When MgAl3B8 (Pmmm) is calculated with GGA-PBEsol, the a-axis lattice constant is 3.271 angstrom, the b-axis length is 5.225 angstrom, the unit cell dimension c is 6.036 angstrom, the D$_{calc}$ is 3.086 g/cc and the mean NN distance is 1.945 angstrom.
When Al$_2$Ga$_2$N$_3$Sb (Pm) is calculated with r²SCAN, the a-axis lattice constant is 4.525 angstrom, the b-axis length is 3.191 angstrom, the unit cell dimension c is 8.236 angstrom, the D$_{calc}$ is 4.990 g/cc, the mean NN distance is 2.002 angstrom and the conventional unit cell angle β is 91.48 °.
We ran GGA-PBE on Ni$_2$Co$_3$Si$_{10}$ (C2/m) and found that its a-axis lattice constant is 12.61 angstrom, its b-axis length is 3.801 angstrom, its unit cell dimension c is 9.307 angstrom, its D$_{calc}$ is 4.917 g/cc, its mean NN distance is 2.308 angstrom and its conventional unit cell angle β is 119.5 °.
We ran rev-vdW-DF2 on gallium antimonide (P4/nmm) and found that its a-axis lattice constant is 3.209 angstrom, its unit cell dimension c is 9.221 angstrom, its D$_{calc}$ is 6.698 g/cc, its mean NN distance is 3.075 angstrom and its closest interatomic contact involving gallium is 2.986 angstrom. Measurements on GaSb (F-43m) find a density of 5.62 g/cm³ (298 K).